First-principles data

formula, symmetry, case, theory, remark, valence band maximum below the vacuum level [eV], measured
Pb5Se3Te2, "C2/m, monoclinic", "(100) surface plane, 6.5 Å slab", PW91, -, 4.61, -
rhombohedral Bi2Se3, -, "two-dimensional (2D) nanosheet, layer count 2", PBEsol+D3, -, 5.61, -
zinc-blende AlSb, -, "(110) surface plane, 8.8 Å slab", LDA, -, 5.05, "ionisation energy = 5.15 eV (single crystal, (110) face, photoelectric threshold)"
Ta2O5, "Cmmm, orthorhombic", "(010) surface plane, 12.9 Å slab", HSE06@PBE, -, 6.79, -
GeSb2Te4, -, two-dimensional (2D) nanosheet, GGA-PBEsol, doubtful, 5.18, -
PbCl2-type ThS2, Pnma, "(001) surface, 4.3 Å film", HSE03, -, 7.30, -
ZnMgO2, "R3m, rhombohedral", "(11-20) surface plane, 8.1 Å slab", r²SCAN, -, 5.59, -
Bi3AlGa2, "I-4m2, tetragonal", "(100) surface plane, 4.5 Å slab", GGA-PBE, -, 4.45, -
Ga6TeSe5, -, two-dimensional (2D) nanosheet, LDA, doubtful, 5.77, -
MoSeTe, "Cm, monoclinic", "two-dimensional (2D) nanosheet, 1-layer", PBE+D3(BJ), doubtful, 4.74, -
GeSiO4, P-421m, "(001) surface, 16.7 Å film", HSE06, -, 7.68, -
AlInN2, "P3m1, trigonal", "(11-20) surface plane, 6.6 Å slab", GGA-PBE, -, 5.44, -